1. Mn6Fe7 (C2/m), double counting: fixed, bands: r2scan, kelvin: 600, wavelength: 5000: r2SCAN+DMFT at 600 K with a fixed double counting energy gap of the paramagnetic phase in the DMFT optical-response calculation 0.0 eV, R(5000 nm) from DMFT 86 %, DMFT-calculated linear absorption coefficient for 5000 nm light 33.8 per μm, conductivity spectral weight from 0 to 0.5 eV in DMFT, normalised to its band-theory value 56 %, solar absorptance α_s of a planar surface (DMFT) 30.2 %, T_vis of a 10 nm metal film from DMFT 17 %
2. MgTi₄N₅ (C2/m), double counting: following, bands: r2scan, kelvin: 600, wavelength: 5000: r2SCAN+DMFT at 600 K with no U on the anions energy gap of the paramagnetic phase in the DMFT optical-response calculation 0.0 eV, R(5000 nm) from DMFT 94 %, DMFT-calculated linear absorption coefficient for 5000 nm light 44.3 per μm, conductivity spectral weight from 0 to 0.5 eV in DMFT, normalised to its band-theory value 92 %, solar absorptance α_s of a planar surface (DMFT) 44.8 %, T_vis of a 10 nm metal film from DMFT 74 %